Simulation summary

Within GGA-PBEsol, ZnCdHf in P4/nmm is found to have a resistivity times mean free path, ρλ (in the basal plane) of 12.31 10⁻¹⁶ Ω m², a resistivity times mean free path, ρλ (along c) of 24.02 10⁻¹⁶ Ω m², a Poisson's ratio (Hill average) of 0.306, a longitudinal speed of sound in a polycrystal of 3.736 km/s, a transverse speed of sound in a polycrystal of 1.977 km/s and an elastic Debye temperature of 248.7 K.
W2RuNi in Pmm2 (+2% uniaxial strain along [001], other dimensions held) was studied in PET-OMat-S (machine-learned potential), where its energy relative to the unstrained cell equals 6.872 meV/atom and its uniaxial stress, positive in tension equals 7.596 GPa.
Within PET-OMat-S (machine-learned potential), AuCo2Zr2 in Immm is found to have a volume of 16.5 Å³ per atom.
HgCu2Zr in Fm-3m was studied in GGA-PBEsol, where its energy of formation equals -0.20 eV per atom.
ZnBa2SbO6 in Fm-3m was studied in WC (remark: doubtful: it includes the strain energy of another functional's geometry), where its energy of formation equals -2.01 eV per atom.
PtCo3Si8 in Pm-3m was studied in r²SCAN, where its density equals 6.220 g/cm³, its mean distance to the nearest neighbour equals 2.326 Å, its lattice constant a equals 5.421 Å, its mean distance from Co to its 8 nearest neighbours equals 2.314 Å and its mean distance from Pt to its 8 nearest neighbours equals 2.452 Å.
Within GGA-PBEsol, La2PtSn3 in Imm2 is found to have an energy of formation of -0.79 eV per atom.
Within mBEEF, NaAlMo2O8 in P-3m1 is found to have an energy of formation of -2.50 eV per atom.
Within r2SCAN+rVV10, VHf2S3Se3 in R3 (remark: without LO-TO splitting) is found to have a top optical phonon of 319 cm⁻¹.
Within LDA, AuAg2Cs3Cl6 in C2/m is found to have a volume of 43.2 Å³ per atom.
ZnCd2 in C2/m (same cell size and shape as Au2Zn) was studied in GGA-PBEsol, where its lowest optical phonon at the zone centre (negative if imaginary) equals 104.6 cm⁻¹.
Within r²SCAN, MnHg4Se2Te3 in Imm2 (remark: not the ground state) is found to have a volume of 32.3 Å³ per atom.
Within r²SCAN, BiCa4S2I in I4/mmm is found to have a highest zone-centre vibration of the computed cell of 232.5 cm⁻¹.
Within mBEEF, In2Sc4CN in P-3m1 is found to have a volume of 17.9 Å³ per atom.
Within LDA, CdHg3S2Te2 in R3m is found to have a shear modulus (Hill average) of 14.42 GPa, a Young's modulus (Hill average) of 39.61 GPa, an elastic constant C11 of 76.11 GPa, an elastic constant C12 of 41.64 GPa, an elastic constant C13 of 37.18 GPa and an elastic constant C33 of 85.00 GPa.
Mg3BeSe4 in I-42m was studied in r²SCAN, where its volume equals 23.7 Å³ per atom.